Q: What does GGA-PBEsol give for SrCa$_{3}$Ag$_{8}$ [Cm, no. 8]?
A: The bulk modulus B$_{0}$ is 57 GPa.

Q: What does MACE-MPA-0 (machine-learned potential) give for YIr$_{2}$Al$_{3}$ [P6/mmm, no. 191]?
A: The bulk modulus B$_{0}$ is 131 GPa.

Task: estimate the DFT-LDA result for LaYCN$_{2}$O$_{2}$ [P3m1, no. 156].
Answer: bulk modulus B$_{0}$ 126 GPa

Task: estimate the PET-OMAD-S (machine-learned potential) result for Au$_{2}$In$_{2}$SnSb [R3m, no. 160].
Answer: bulk modulus B$_{0}$ 69 GPa

Task: estimate the PET-MAD-S 1.6 (machine-learned potential) result for SrInAlTe$_{4}$ [P4/nbm, no. 125].
Answer: bulk modulus B$_{0}$ 25 GPa

Task: estimate the SevenNet-l3i5 (machine-learned potential) result for NbMoSi$_{4}$ [C2/m, no. 12].
Answer: bulk modulus B$_{0}$ 211 GPa

Q: What does PET-OMAD-S+D3(BJ) (machine-learned potential) give for BeZnTe$_{2}$ [P3m1, no. 156]?
A: The bulk modulus B$_{0}$ is 58 GPa.

Task: estimate the HSE result for NbW$_{5}$V$_{2}$ [I4/mmm, no. 139].
Answer: bulk modulus B$_{0}$ 281 GPa

Q: What does GGA-PBEsol give for ZrNbVN$_{3}$ [P$\bar{3}$m1, no. 164]?
A: The bulk modulus B$_{0}$ is 306 GPa.

Task: estimate the PET-OMat-S (machine-learned potential) result for Fe8Co2GaSn [I4/mmm].
Answer: bulk modulus B$_{0}$ 112 GPa

Task: estimate the GGA-PBEsol result for MgCd$_{3}$Zn$_{2}$S$_{6}$ [P3m1, no. 156].
Answer: bulk modulus B$_{0}$ 64 GPa

Task: estimate the GGA-PBEsol result for TlGaCl$_{6}$ [R$\bar{3}$, no. 148].
Answer: bulk modulus B$_{0}$ 28 GPa

Q: What does GGA-PBEsol give for kesterite-type Li$_{2}$CuPS$_{4}$?
A: The bulk modulus B$_{0}$ is 48 GPa.

Task: estimate the PET-OMAD-S (machine-learned potential) result for InGaV$_{2}$O$_{8}$ [C2/m, no. 12].
Answer: bulk modulus B$_{0}$ 89 GPa

Task: estimate the MACE-MPA-0 (machine-learned potential) result for TaVC$_{2}$ [Pmmn, no. 59].
Answer: bulk modulus B$_{0}$ 316 GPa

Task: estimate the GGA-PBEsol result for ScTaAl$_{4}$ [F$\bar{4}$3m, no. 216].
Answer: bulk modulus B$_{0}$ 124 GPa